At the r2SCAN+rVV10 level, the reaction Si2H6(g) → SiH3* + SiH3* (dissociative adsorption; the two halves go to facing atoms of two dimer rows) at whichever two nearby dimer atoms give the lowest path (bare Si and bare Si) on clean Si(001)-2×1, calculated in a cell of four dimers (1.18 nm² cell) (remark: not checked against measurements) shows a precursor-state adsorption energy before reaction (negative = bound) of -0.63 eV and a reaction energy at the most stable site found, from separated reactants to product of -2.58 eV.

According to ωB97M-V//r2SCAN+rVV10, the reaction O-Hf(NEtMe)3* + MeOH → O-Hf(NEtMe)2(OMe)* + HNEtMe (co-reactant's ligand exchange; following O-H* + Hf(NEtMe)4 → O-Hf(NEtMe)3* + HNEtMe; the grafted Hf is bonded to one O and one OH of the surface) on alpha-cristobalite SiO₂ (101) surface, single silanol coverage 4.9 /nm² (1.63 nm² surface cell) (remark: not checked against measurements) has a precursor-state adsorption energy before reaction (negative = bound) of -0.85 eV, a reaction energy ΔE, separated reactants → separated products of -0.28 eV, an energy of the separated products relative to the separated reactants, at the best site found of -0.73 eV, an E(adsorbed products) − E(separated reactants), before desorption of -1.01 eV and an E_des of the gaseous product of 0.74 eV.

At the rev-vdW-DF2//r2SCAN+rVV10 level, the etch step (*N)2(*NH)SiF + H2O(g) → (*N)2SiF(OH)···*NH2 (H2O adding across the Si-N back bond (to *NH)) on β-Si₃N₄(0001) with F and NH coverages of 6.0 and 6.0 nm⁻² (1.50 nm² surface cell) (remark: not checked against measurements) shows an adsorption energy of the pre-reaction complex (negative if exothermic) of -0.39 eV and a reaction energy ΔE_r (product relative to isolated reactants) of 0.59 eV.

According to HSE06-D3(BJ)//r2SCAN+rVV10 with a ωB97M-V cluster correction, the etch step Cl2(g) → 2 Cl (together on the site's own Si), with the surface's Ge-Si (the named bond) and Si-Cl parted (the first reaction of Cl2 near the Si-Ge back bond of (*Ge)(*Si)SiCl2; once the site has reacted with 1 Cl2) on Si0.5Ge0.5(100)-(2×1), with one Cl on each dimer atom (1.22 nm² cell) (remark: not checked against measurements; includes the strain of a crowded layer; one random arrangement of the alloy) has an adsorption energy of the unreacted molecule (negative = exothermic) of -0.21 eV and a ΔE from the separated reactants to the product of -2.33 eV.